Calculated properties

ZrSiO4 (I41/amd), La on Zr's site next to interstitial H, charge +1, spin 1/2, about C1 symmetry, nucleus: Si with 4 O at 1.60 to 1.68 Å, 1.68 Å from the atom with the most spin by DD-PBE0 on HSE06 geometries (remark: this charge is never the stable one) -> net spin on the atom (in its Voronoi cell) -0.007 electrons
amorphous In-Zn oxide (In:Zn = 1:3), Zn atom (bonded to 4 O; 3.96 Å from the defect) at interstitial H (charge -1; as a hydroxyl; nearest metals In at 2.5 Å, Zn at 2.5 Å, Zn at 2.6 Å, Zn at 2.6 Å and Zn at 2.7 Å) by r2SCAN (remark: such values missed their lab check; a learned potential made the glass; it may ionize in a larger cell; metals trap two of the electrons, and in HSE06 such forms are almost never as stable as charge +1; includes a lasting rearrangement of the glass) -> quadrupole coupling C_Q of ⁶⁷Zn 30.9 MHz, field-gradient asymmetry η 0.62
F-adsorbed W(100) (θ = 20.0 F/nm², initially adsorbate-free surface), removal of one surface atom as WF4(g), surface unit cell of 0.80 nm² by r2SCAN+rVV10 (remark: not checked against measurements; a rebuilt layer, which a real surface needn't reach; an upper bound; r2SCAN+rVV10's magnetism here may be an artefact) -> removal energy (at the easiest site found, with any ligands taken from the surface) 2.71 eV
Ce-substituted Pbca ZrO₂ (antipolar orthorhombic), Ce/(all cations) = 6.25%, lattice-matched to the polar phase's (111) plane under +1% biaxial strain, own minimum-energy orientation, cation disorder from a single Zr₃₀Ce₂O₆₄ SQS by r2SCAN+rVV10 (remark: not checked against measurements) -> shortest edge of the pseudocubic cell 5.094 Å, middle edge of the pseudocubic cell 5.126 Å, longest edge of the pseudocubic cell 5.299 Å
GaN, Ga-site Mg next to Ga-site B, charge 0, spin 1/2, about C1 symmetry, nucleus: Mg with 4 N at 2.03 to 2.13 Å, part of the defect, 3.81 Å from the atom with the most spin by DD-PBE0 on HSE06 geometries -> quadrupole coupling eQVzz/h of ²⁵Mg 4.72 MHz, net spin on the atom (in its Voronoi cell) 0.000 electrons
a free-standing (-111) film of 6 cation layers cut from monoclinic (P21/c) ZrO2, with 2 H2O taken up on each face, doped with 2 N for O and 1 O vacancy per 44 Å² cell, dopants in the middle layers by LDA on r2SCAN+rVV10 geometries (remark: not checked against measurements) -> solution energy (taking up NH3 and giving off H2O) 3.128 eV per N
isolated slab with 5 metal-atom layers built from bulk P42/nmc Hf₀.₅Zr₀.₅O₂ in the (101) orientation, Miller indices referred to a 3.6 × 3.6 × 5.2 Å cell, alternating Hf and Zr planes, 4 O adsorbed as peroxide per 45 Å² cell on each surface by r2SCAN+rVV10 (remark: not checked against measurements; it may have no barrier to the lower form; only metastable; the k-mesh can miss a band edge) -> electron affinity (from the bulk band edge, face with the higher vacuum level) 3.14 eV
amorphous In-Ga-Zn oxide (In:Ga:Zn = 1:2:1), O atom (neighbours Ga at 1.85 Å (which has 4 O), Ga at 1.94 Å (5 O), In at 2.20 Å (6 O)), defect-free, quenched sample 6 by r2SCAN ΔSCF (remark: not checked against measurements; a learned potential made the glass) -> core-level O 1s binding-energy shift (relative to its element's mean in the defect-free film) -0.26 eV
InP (F4̄3m, cubic), periodically ordered alloy containing 1 Sn_In per 8 In lattice sites, F4̄3m In₇SnP₈ cell, zero net charge, (111)[112̄] shear deformation with all other strains free to relax by PBEsol -> true shear stress (at 1.4% shear strain) 0.24 GPa, true shear stress (at 3.5% shear strain) 0.55 GPa, true shear stress (at 7% shear strain) 0.97 GPa, true shear stress (at 10.5% shear strain) 1.33 GPa, true shear stress (at 14% shear strain) 1.63 GPa, true shear stress (at 17.5% shear strain) 1.94 GPa
beta-Ga₂O₃ (C2/m, monoclinic), O-site N next to Ga-site Li, charge +2, spin 1/2, on the Ga site with 4 O at a mean 1.84 Å and the O site with 3 Ga at a mean 1.87 Å, about C1 symmetry, nucleus: O with 4 Ga at 1.88 to 2.10 Å, 3.63 Å from the atom with the most spin by r2SCAN on HSE06 geometries (remark: in a test radical the isotropic part was over 25% off the all-electron value) -> isotropic ¹⁷O hyperfine coupling a -8.12 MHz, axial ¹⁷O hyperfine coupling b (A∥ = a + 2b) -1.34 MHz
Br-adsorbed Mo(211) (θ = 6.2 Br/nm², initially adsorbate-free surface), surface unit cell of 0.97 nm² by r2SCAN+rVV10 (remark: r2SCAN+rVV10's magnetism here may be an artefact) -> number of broken back bonds in the cell 0
reaction Co(EtCp)2* + O* → Co(cyclo[C(CHCH3)CHCHCHCH])(EtCp)* + OH* on Co(0001) by r2SCAN+rVV10//rev-vdW-DF2 (remark: this method puts whole depositions too far uphill; its magnetic state may differ from rev-vdW-DF2's; an adsorbate's ring lies on the surface, and has nearly left its metal) -> reaction energy (each species adsorbed separately) -0.72 eV